Computed values

1. Hf₃AuAl₃Si₂ (P6̄2m, #189): MACE-MPA-0 (machine-learned potential) lowest zone-center optical phonon frequency (negative if imaginary) 71.05 cm-1
2. PdPtAs₄ (P2₁/c, #14): PBEsol polycrystalline transverse sound velocity 2.856 km/s, θD from elastic constants 362.2 K